[r²SCAN+rVV10] monoclinic C₆H₄Cl₃CsN₂O₃ (P2₁/m, #11): average Bader volume per Cs atom = 35.7 Å^3, average Bader volume per C atom = 7.6 Å^3, average Bader volume per O atom = 18.3 Å^3, average Bader volume per N atom = 15.6 Å^3, average Bader volume per H atom = 2.4 Å^3, average Bader volume per Cl atom = 28.4 Å^3
[r²SCAN] tetragonal Pt₅SnSi (P4/mmm, #123): average Bader volume per Pt atom = 18.1 Å^3, average Bader volume per Sn atom = 13.7 Å^3, average Bader volume per Si atom = 7.4 Å^3
[r²SCAN] tetragonal YPt₂Zn₂ (I4/mmm, #139): average Bader volume per Y atom = 14.7 Å^3, average Bader volume per Pt atom = 24.7 Å^3, average Bader volume per Zn atom = 13.1 Å^3
[r²SCAN+rVV10] CsTl2CdCl5 (I4/mcm): average Bader volume per Cs atom = 35.5 Å^3, average Bader volume per Tl atom = 29.6 Å^3, average Bader volume per Cd atom = 19.1 Å^3, average Bader volume per Cl atom = 31.1 Å^3
[r²SCAN] trigonal K₂Ge₄O₇ (P3̄m1, #164): average Bader volume per K atom = 18.9 Å^3, average Bader volume per Ge atom = 15.2 Å^3, average Bader volume per O atom = 16.0 Å^3
[r²SCAN+rVV10] Cs3Re3S4I4 (Fm-3m): average Bader volume per Cs atom = 38.9 Å^3, average Bader volume per Re atom = 13.6 Å^3, average Bader volume per S atom = 25.3 Å^3, average Bader volume per I atom = 55.2 Å^3
[r²SCAN+U] monoclinic vanadium trifluoride (VF₃) (P2₁/c, #14): average Bader volume per V atom = 7.8 Å^3, average Bader volume per F atom = 14.3 Å^3
[r²SCAN+rVV10] triclinic NaMg₂(SO₃)₂(OH)·H₂O (P1̄, #2): average Bader volume per Na atom = 9.0 Å^3, average Bader volume per Mg atom = 4.7 Å^3, average Bader volume per H atom = 1.8 Å^3, average Bader volume per S atom = 13.8 Å^3, average Bader volume per O atom = 15.2 Å^3
[r²SCAN] triclinic K₂Mo₂O₃(O₂)₄·4H₂O (P1̄, #2): average Bader volume per K atom = 19.0 Å^3, average Bader volume per Mo atom = 9.0 Å^3, average Bader volume per O atom = 15.9 Å^3, average Bader volume per H atom = 2.0 Å^3
[r²SCAN] rhombohedral NiRh₂PtAl₄ (R3̄m, #166): average Bader volume per Ni atom = 16.2 Å^3, average Bader volume per Rh atom = 22.3 Å^3, average Bader volume per Pt atom = 23.8 Å^3, average Bader volume per Al atom = 5.3 Å^3
[r²SCAN+rVV10] trigonal RbKZrBr₆ (P3̄1c, #163): average Bader volume per Rb atom = 29.4 Å^3, average Bader volume per K atom = 22.4 Å^3, average Bader volume per Zr atom = 12.7 Å^3, average Bader volume per Br atom = 42.8 Å^3
[r²SCAN] Ir2ZnSn (I4/mmm): average Bader volume per Ir atom = 18.7 Å^3, average Bader volume per Zn atom = 10.2 Å^3, average Bader volume per Sn atom = 13.5 Å^3
[r²SCAN+U+rVV10] CsScVI6 (P312): average Bader volume per Cs atom = 40.4 Å^3, average Bader volume per Sc atom = 11.4 Å^3, average Bader volume per V atom = 13.4 Å^3, average Bader volume per I atom = 49.2 Å^3
[r²SCAN] orthorhombic WMo₂ (Cmmm, #65): average Bader volume per W atom = 16.7 Å^3, average Bader volume per Mo atom = 15.3 Å^3
[r²SCAN+U] triclinic NiV₂O₄(SeO₃)₂ (P1̄, #2): average Bader volume per Ni atom = 8.7 Å^3, average Bader volume per V atom = 6.5 Å^3, average Bader volume per Se atom = 14.0 Å^3, average Bader volume per O atom = 13.0 Å^3
[r²SCAN] rhombohedral Li₆IrO₆ (R3̄, #148): average Bader volume per Li atom = 3.1 Å^3, average Bader volume per Ir atom = 10.5 Å^3, average Bader volume per O atom = 15.2 Å^3
[r²SCAN] orthorhombic iron trialuminide (FeAl₃) (Cmcm, #63): average Bader volume per Fe atom = 27.9 Å^3, average Bader volume per Al atom = 9.5 Å^3
[r²SCAN] orthorhombic Ta₇Nb₅ (Immm, #71): average Bader volume per Ta atom = 18.7 Å^3, average Bader volume per Nb atom = 17.2 Å^3
[r²SCAN+rVV10] rhombohedral Ba₄Pt₂I (R3̄m, #166): average Bader volume per Ba atom = 36.9 Å^3, average Bader volume per Pt atom = 42.4 Å^3, average Bader volume per I atom = 51.9 Å^3
[r²SCAN+U] rhombohedral Co₁₀Ge₃O₁₆ (R3̄m, #166): average Bader volume per Co atom = 8.9 Å^3, average Bader volume per Ge atom = 7.3 Å^3, average Bader volume per O atom = 11.7 Å^3
[r²SCAN+U] Mn3Cr3W2O16 (P1): average Bader volume per Mn atom = 7.3 Å^3, average Bader volume per Cr atom = 7.8 Å^3, average Bader volume per W atom = 8.7 Å^3, average Bader volume per O atom = 12.9 Å^3
[r²SCAN] orthorhombic Sc₆Cu₅Ag (Cmmm, #65): average Bader volume per Sc atom = 11.7 Å^3, average Bader volume per Cu atom = 22.7 Å^3, average Bader volume per Ag atom = 26.0 Å^3
[r²SCAN+rVV10] trigonal SrZn₂Sb₂ (P3̄m1, #164): average Bader volume per Sr atom = 20.3 Å^3, average Bader volume per Zn atom = 17.9 Å^3, average Bader volume per Sb atom = 38.9 Å^3
[r²SCAN] YScNi2Si4 (Amm2): average Bader volume per Y atom = 14.3 Å^3, average Bader volume per Sc atom = 11.3 Å^3, average Bader volume per Ni atom = 15.2 Å^3, average Bader volume per Si atom = 16.9 Å^3
[r²SCAN+U+rVV10] rhombohedral V₃Br₈ (R3̄m, #166): average Bader volume per V atom = 10.8 Å^3, average Bader volume per Br atom = 32.6 Å^3
[r²SCAN+rVV10] orthorhombic Sr₂PaSe₄ (Pbam, #55): average Bader volume per Sr atom = 19.9 Å^3, average Bader volume per Pa atom = 21.6 Å^3, average Bader volume per Se atom = 37.6 Å^3
[r²SCAN] orthorhombic BaInSn (Imm2, #44): average Bader volume per Ba atom = 30.9 Å^3, average Bader volume per In atom = 31.8 Å^3, average Bader volume per Sn atom = 41.7 Å^3
[r²SCAN+rVV10] cubic Ag₃NbTe₄ (P4̄3m, #215): average Bader volume per Ag atom = 23.6 Å^3, average Bader volume per Nb atom = 17.0 Å^3, average Bader volume per Te atom = 41.6 Å^3
[r²SCAN] tetragonal Ag₃BiO₃ (I4₁, #80): average Bader volume per Ag atom = 18.4 Å^3, average Bader volume per Bi atom = 19.2 Å^3, average Bader volume per O atom = 12.4 Å^3
[r²SCAN] Ca3Ir2As4 (C2/m): average Bader volume per Ca atom = 13.8 Å^3, average Bader volume per Ir atom = 22.7 Å^3, average Bader volume per As atom = 26.2 Å^3
[r²SCAN] orthorhombic Pt₂PdGe (Fmmm, #69): average Bader volume per Pt atom = 17.1 Å^3, average Bader volume per Pd atom = 14.4 Å^3, average Bader volume per Ge atom = 11.7 Å^3
[r²SCAN] petedunnite (CaZnSi2O6) (C2/c): average Bader volume per Ca atom = 11.7 Å^3, average Bader volume per Zn atom = 8.5 Å^3, average Bader volume per Si atom = 2.8 Å^3, average Bader volume per O atom = 14.2 Å^3